First-principles data

Mo2Se3Te [Cm]
functional: PET-OMat-S+D3(BJ) (machine-learned potential)
volume: 21 Å³/atom

Hf2V2CN3 [C2/m]
functional: DFT (PBEsol)
volume: 10 Å³/atom